Calculated properties

compound, space group, system, theory, remark, result
VCuGa2, P4/mmm, "neutral Ga_V center, 32-atom cell", r²SCAN, -, mean outward shift of the defect site's first shell of neighbours 0.018 Å; largest shift of a host atom 0.052 Å
HoPtSi, Pnma, -, TASK, -, density of states within about 0.4 eV of the Fermi level 0.812 states/eV per atom; spin polarisation near the Fermi level -57.25 %; largest spin moment on one atom 3.799 μB
NbVSn2S6Se2, Cm, -, PBEsol, -, formation energy -0.6 eV per atom
Ba2Mg3Pt2, C2/m, "(110) facet, 4.0 Å film", r²SCAN, -, surface energy 0.7 J/m²
Hf2Ta4C5, C2/m, "N substituting for C (next to 6 Hf), 1 in 15", rev-vdW-DF2, doubtful: it includes the strain energy of another functional's geometry, substitution energy -2.0 eV
LiCrSe2, P-3m1, "(11-20) facet, 10.9 Å film", HISS, -, largest spin moment on one atom 3.216 μB
MnFe4, R-3m, "(0001) surface, 12.1 Å film", PBEsol, -, calculated band gap 0.0 eV
NaLi3Ru4O8, C2/m, -, MACE-MPA-0 (machine-learned potential), -, shear modulus (Hill average) 65.34 GPa; Young's modulus (Hill average) 172.4 GPa; highest zone-centre vibration of the computed cell 513.7 cm⁻¹; energy of mixing from LiRuO2 and NaRuO2 in the Pnnm structure 12.83 meV/atom; Poisson's ratio (Hill average) 0.319; longitudinal speed of sound in a polycrystal 6.291 km/s